Simulation summary

1. YZn2 in Imma: r²SCAN+rVV10, from the Fermi surface ⟨ħω_p⟩ 4.12 eV
2. Nb$_{3}$Be$_{2}$B$_{2}$ in #71: r²SCAN density 6.65 g/cc, signed distance to the hull of all other phases (positive above) 18 meV atom⁻¹, E$_{coh}$ per atom 6.22 eV per atom, electronic DOS g(E$_{F}$) 0.31 per eV per atom
3. CaIr$_{2}$SiP in #107: a learned potential, Reuss's bound at 300 K, on a structure that the potential relaxed and DFT didn't Reuss bulk modulus at 300 K from a machine-learning interatomic potential 158.7 GPa
4. Cs$_{2}$NiBi$_{2}$ in #63: HSE06 calculated E$_{g}$^dir 1.27 eV